Simulation summary

Compound  Symmetry  System  Functional  Remark  Result
lead interstitial in hydrogenated silicon nitride glass (SiN:H), 20 at.% hydrogen  -  energetically preferred site of each cell, arithmetic mean over cells  PBEsol on r2SCAN geometries  not checked against measurements; the glass is a bond-switching model; the guest binds to a flaw of the glass in some cells  transition level above valence band (+2/0) 1.54 eV
am-SiO2 with a surface OH concentration of 4.1 per nm²  -  Zr atom (in C5H5Zr; bonded to 5 C, and to 3 O of the surface) of the adsorbed product of the step O-H* + (O)2Zr(C5H5)(NMe2)* → (O)3Zr(C5H5)* + HNMe2 (earlier: ZrCp(NMe2)3 binds at O-H and loses NMe2 as HNMe2, then the grafted group loses NMe2 as HNMe2 to another O-H), surface concentration Γ = 0.69 nm⁻²  PBEsol ΔSCF on r2SCAN+rVV10 geometries  its lab check passed, but had no case like this; one small patch, and a learned potential made the glass; the surface is metastable, as it has a lower form; its calibration, in a metal, may not carry over; the product may have lower forms; less sure for a transition metal in a compound  core-level Zr 3d5/2 binding energy (from the vacuum level of the adsorbate-free surface, calibrated to one measured line) 187.59 eV
α-Al2O3  R-3c  F_O-Ca_Al, ground-state configuration in each charge state  DD-r2SCAN  the supercell may bias an open shell's anisotropy; not checked against measurements  slope of the formation energy with tensile biaxial strain in the (001) plane (charge +1, Fermi level at the valence band top) -297 meV/%; slope of the formation energy with tensile strain under uniaxial stress along [100] (charge +1, Fermi level at the valence band top, minimum over orientations) -158 meV/%; slope of the formation energy with tensile strain under uniaxial stress along [100] (charge +1, Fermi level at the valence band top, maximum over orientations) -55 meV/%
zinc-blende InP  F-43m  H_i-Si_In, charge 0, C3v symmetry, local vibrational mode: the 5th highest of 7, mostly of atoms other than the defect's H and Si, 2-fold degenerate, in a phonon gap  r²SCAN  -  share of the mode's kinetic energy (on a P 2.31 Å from the defect's Si, the highest in share of 3 such) 0.25; share of the mode's kinetic energy (on a P 2.31 Å from the defect's Si, the 2nd highest in share of 3 such) 0.21; share of the mode's kinetic energy (on a P 2.31 Å from the defect's Si, the 3rd highest in share of 3 such) 0.12; share of the mode's kinetic energy (on a nearby P) 0.09
the reaction Ni(tmeda)(C2H4)Cl* → Ni(tmeda)Cl* + C2H4* on Al-terminated NiAl(100)  -  tmeda: tetramethylethylenediamine  optB88-vdW//rev-vdW-DF2  the same calculation in rev-vdW-DF2 missed its lab check; a bond is so stretched that an adsorbate may be little more than its pieces; an earlier saddle may be higher; further bonds break past the saddle  activation barrier from the adsorbed reactant 0.06 eV
Al–O bond cleavage in AlF2(H2O)-OAl(OH)2(H2O) (a cluster model of Al2O3) by HF2⁻ in aqueous solution  -  explicit solvation by 3 further H2O, 1 mol dm⁻³ etchant, mechanism in which the metal first coordinates the new ligand  B3LYP-D4/C-PCM  this method missed its lab check; the metal has fewer neighbors than in many solids, so may react far more easily than its film; the metal may hold too few waters; ωB97M-V's barriers on metals are below measured ones; forms with a further bridge, which can be much lower, were left out  Gibbs energy rise at 25 °C (between the two points that set ωB97M-V's barrier) 23.2 kJ/mol
one Sc atom on free-standing monolayer 1H-MoTe2 with two Te vacancies, one in each face and as close as they can be  -  where it lands, in a periodic sheet of 61 atoms  HSE06+rVV10 on r2SCAN+rVV10 geometries  -  highest filled level relative to the vacuum (on the atom's side) -4.93 eV; lowest empty level relative to the vacuum (on the atom's side) -3.79 eV
HfZrO4  Pc  Ga on Hf's site next to a vacancy of O, polar orthorhombic phase, Hf and Zr in alternate (001) planes, charge +2, spin 1/2, on the O site with 2 Hf and 1 Zr at a mean 2.11 Å, about C1 symmetry, nucleus: O with 2 Hf at 2.01 to 2.21 Å and 1 Zr at 2.15 Å, 2.7 Å from the atom with the most spin  HSE  -  net p spin on the atom (in its PAW sphere) 0.033 electrons
diffusion of subsurface O toward the Sc-terminated ScSi(010) surface  -  axes c < a < b, the most weakly bound atom of an adsorbed layer of 5.2 O atoms/nm² (3 per cell), with the others left on the surface, from its most stable site up to 2.15 Å deep to that on the surface  r2SCAN+rVV10 on rescaled rev-vdW-DF2 geometries  not checked against measurements  overall barrier (without zero-point energy) 0.72 eV
wurtzite ZnO with Li on 4.17% of the cation sites and compensating vacancies on 2.08% of the O sites  -  zero stress, one Zn46Li2O47 special quasirandom structure (SQS), single-domain  r2SCAN+rVV10  this method missed its lab check  piezoelectric constant d33 13.5 pm/V; piezoelectric constant d31 -6.7 pm/V; piezoelectric constant d15 -14.9 pm/V; piezoelectric constant d33,f of a clamped film (along c) 6.39 pm/V
amorphous In-Ga oxide (In:Ga = 1:5)  -  Ga atom (bonded to 4 O; 3.12 Å from the defect) at an O vacancy with one H 4.1 Å away (charge +1; as H on metal; the missing O was bonded to 3 Ga; the metals nearest to the vacant site are Ga at 2.2 Å, Ga at 2.6 Å, Ga at 2.9 Å, Ga at 3.1 Å and Ga at 3.1 Å)  LAK on r2SCAN geometries  such values missed their lab check; a learned potential made the glass  quadrupole coupling C_Q of ⁷¹Ga -16.8 MHz
a-Ga2O3  -  O atom (bonded to 3 Ga; 2.53 Å from the defect) at interstitial H (charge -1; as H on metal; nearest metals Ga at 1.6 Å, Ga at 1.8 Å, Ga at 2.8 Å, Ga at 2.8 Å and Ga at 3.0 Å)  r²SCAN  such values missed their lab check; a learned potential made the glass; usually not the lowest form at this charge; includes a lasting rearrangement of the glass  quadrupole coupling C_Q of ¹⁷O 4.05 MHz; field-gradient asymmetry η 0.68
3C-GaP  -  point defect Zr_Ga, charge +1, atom: Ga with 4 P at 2.35 to 2.38 Å, 3.9 Å from the defect  PBEsol ΔSCF on r2SCAN geometries  such values missed their lab check, which had only other elements; one k-point can split like atoms by about 0.3 eV  core-level Ga 2p binding-energy shift (relative to the perfect crystal) 0.31 eV
amorphous gallium zinc oxide with an atomic Ga:Zn ratio of 1:1  -  O atom (neighbours Ga at 1.83 Å (which has 4 O), Ga at 1.87 Å (4 O), Ga at 2.18 Å (6 O); 2.01 Å from the defect) at an O vacancy (charge +2; the missing O was bonded to 2 Ga and 1 Zn; nearest metals Zn at 1.6 Å, Ga at 2.2 Å, Ga at 2.6 Å, Zn at 3.2 Å and Ga at 3.3 Å), spectrum broadened by 1 eV, photon energies calibrated using the experimental ZnO peak  r2SCAN with a full core hole  not checked against measurements; a learned potential made the glass; includes a lasting rearrangement of the glass  peak cross-section of the O K-edge absorption (1st of 2 peaks) 0.99 Mb; peak cross-section of the O K-edge absorption (2nd of 2 peaks) 0.97 Mb
CH3CH2OH* dissociation to CH3CH2O* and H* on the Rh(111) surface at a Cp precoverage of 1.9 nm⁻²  -  A = 1.57 nm²  r2SCAN+rVV10//rev-vdW-DF2  the same calculation in rev-vdW-DF2 missed its lab check on clean surfaces' barriers; any barrier to entering the layer is left out; the slab's lower magnetic state isn't used  energy of the transition state relative to the gas-phase reactant -0.14 eV
reaction Cu(P(CH3)3)(acac)* + H* → Cu(P(CH3)3)* + Hacac* on Al-terminated θ-CuAl2(001) precovered with 16.4 H per nm²  -  1.83 nm² cell, Hacac: acetylacetone (enol), acac: acetylacetonate  harmonic transition-state theory on r2SCAN+rVV10//rev-vdW-DF2  the same calculation in rev-vdW-DF2 missed its lab check on clean surfaces' barriers; the surface itself rearranges; a bond is so stretched that an adsorbate may be little more than its pieces; the layer rearranges into a higher form than its reference, and a lower one may exist; an adsorbed state may be short-lived; it may split as it lands; the barrier may be far too high, as the path may not begin at the reactant's lowest pose; may include a further rebuilding of the surface; only an estimate, as no saddle converged; may be too fast, as any rise to the separated fragments isn't counted  log10 of the forward rate constant in s⁻¹ (200 °C, per site at unit coverages) -10.4; log10 of the forward rate constant in s⁻¹ (300 °C, per site at unit coverages) -6.2; log10 of the forward rate constant in s⁻¹ (400 °C, per site at unit coverages) -3.2
amorphous indium gallium oxide with an atomic In:Ga ratio of 1:2  -  O atom (bonded to 3 Ga at 1.83 to 2.13 Å), defect-free, melt-quenched sample 7  r2SCAN with semicore states  such values missed their lab check; a learned potential made the glass  quadrupole coupling C_Q of ¹⁷O 5.68 MHz
unmodified AlN (10-10) surface  -  ordered monolayer of the carboxylic acid C19H38O2 (R-COOH → RCOO* + H*, R = octadecyl, H* on a surface anion), coverage 4.32 molecules nm⁻², 2 per surface cell  rev-vdW-DF2  this kind of calculation missed its lab check  monolayer thickness (from the uncoated surface's top atom to the molecules', not counting H) 20.7 Å
Hf  P6_3/mmc  point defect Fe_Hf  r²SCAN  not checked against measurements  solution energy (against bulk Fe) 0.99 eV
the gas-phase dissociation PtMe3(NH2) → PtMe2(NH2) + CH3  -  -  r2SCAN-D4//ωB97X-D3(BJ)  not checked against measurements  bond dissociation energy at 0 K 1.83 eV
the reaction Ru(acac)2(CO)2* → Ru(acac)2(CO)* + CO* on Ru(10-15) precovered with 5.9 O per nm²  -  1.69 nm² cell, acac: acetylacetonate  harmonic transition-state theory on rev-vdW-DF2  this method missed its lab check on clean surfaces' barriers; the layer rearranges into a higher form than its reference, and a lower one may exist; the search may have missed a lower arrangement of the layer; may be too fast, as any rise to the separated fragments isn't counted  log10 of the forward rate constant in s⁻¹ (200 °C) 11.9; log10 of the forward rate constant in s⁻¹ (300 °C) 12.1; log10 of the forward rate constant in s⁻¹ (400 °C) 12.3
c-BAs  -  V_As-Be_B, charge 0, atom: As with 3 B at 2.06 to 2.09 Å and 1 Be at 2.18 Å, 2.2 Å from the defect  PBEsol ΔSCF on r2SCAN geometries  such values missed their lab check; one k-point can split like atoms by about 0.3 eV  core-level As 3d binding-energy shift (relative to the perfect crystal) -0.60 eV
ferroelectric LiTaO3  R3c  interstitial Au  HSE  the guest may have taken a host atom's site  distance from the Au atom to its nearest neighbour, O (charge +5) 1.97 Å; distance from the Au atom to its nearest neighbour, O (charge +4) 2.00 Å; distance from the Au atom to its nearest neighbour, O (charge +3) 1.96 Å; distance from the Au atom to its nearest neighbour, O (charge +1) 2.17 Å; distance from the Au atom to its nearest neighbour, O (charge 0) 2.18 Å
InAs:P (F-43m, N_P = 2.8×10²⁰ cm⁻³, 1.56% of As sites)  -  periodically repeated neutral impurity, at the pure host's r2SCAN+rVV10 lattice constants, SOC not included  LAK on r2SCAN geometries  the same calculation in HSE06 missed its lab check  calculated change in the band gap on doping (between the host-like band edges) 0.004 eV
monoclinic ZrO2  P2_1/c  Ga_Zr-F_O, charge +1, spin 1/2, on the O site with 3 Zr at a mean 2.09 Å, about C1 symmetry, nucleus: Zr with 7 O at 2.04 to 2.33 Å, 2.33 Å from the atom with the most spin  DD-PBE0 on HSE06 geometries  a lower, rearranged state exists; the isotropic part lacks core polarization  axial ⁹¹Zr hyperfine coupling b (A∥ = a + 2b) 0.34 MHz
reaction Ti(N(CH3)2)2Cl2(g) + 2 SiHCl3(g) + 2 H2(g) → TiSi2(s) + 2 CH3NCH2(g) + 8 HCl(g)  -  -  rev-vdW-DF2  this method missed its lab check, putting depositions too far uphill  electronic reaction energy 8.93 eV; reaction free energy with each gas at 1 bar (200 °C) 5.28 eV; reaction free energy with each gas at 1 bar (300 °C) 4.60 eV; reaction free energy with each gas at 1 bar (400 °C) 3.92 eV
amorphous indium gallium oxide with an atomic In:Ga ratio of 3:1  -  O atom (bonded to 3 In and 1 Ga; 3.11 Å from the defect) at interstitial H (charge -1; as a hydroxyl; nearest metals Ga at 2.3 Å, Ga at 2.4 Å, In at 2.8 Å, In at 3.0 Å and In at 3.1 Å)  HSE06 on r2SCAN geometries  such values missed their lab check; a learned potential made the glass; it may ionize in a larger cell; metals trap two of the electrons, and in HSE06 such forms are almost never as stable as charge +1  quadrupole coupling C_Q of ¹⁷O 2.26 MHz
clean β-Mo2N(001) slab  -  ordered monolayer of the thiol C8H18S (R-SH → RS* + ½ H2, R = octyl), coverage 3.69 molecules nm⁻², 2 per surface cell  optB88-vdW on rev-vdW-DF2 geometries  this kind of calculation missed its lab check; r2SCAN+rVV10's magnetism here may be an artefact; such changes were mostly too negative; noisy by about 0.05 eV  change in work function on coating -0.95 eV
short-circuited Ti(0001)/ZrO2(001)/Ti(0001) capacitor with a polar Pca2_1 film  -  abrupt-interface single-domain slab with 8 cation planes, film lattice imposed in plane on hcp Ti, zero of polarization at cubic fluorite  RPBE on r2SCAN+rVV10 geometries  the same calculation in HSE06 missed its lab check; the film became distorted at an interface  electron barrier (interface that the polarization points away from) 0.68 eV; electron barrier (interface that the polarization points toward) 0.37 eV
a free-standing (011) film of 5 cation layers cut from polar orthorhombic (Pca21) HfO2  -  polar axis c, bare  PBEsol on r2SCAN+rVV10 geometries  not checked against measurements; it may have no barrier to the lower form; only metastable  vacuum level at the polarization's positive face minus that at its negative face -1.41 eV
β-Si3N4  P6_3/m  V_N-C_N, first N site 3-coordinate by Si, mean 1.73 Å, second N site 3-coordinate by Si, mean 1.74 Å, spin-only moments 0 μB (charge 0) and 1 μB (charge -1)  r²SCAN  this method missed its lab check  transition level above valence band (0/-1) 2.85 eV; transition level below conduction band (0/-1) 2.14 eV
reaction 2 NiCp2(g) + 3 AlI3(g) + 13/2 H2(g) → Ni2Al3(s) + 4 CpH(g) + 9 HI(g)  -  -  ωB97M-V with measured sublimation enthalpies and rev-vdW-DF2's formation energy of the solid  this method missed its lab check  reaction enthalpy at 298 K 3.70 eV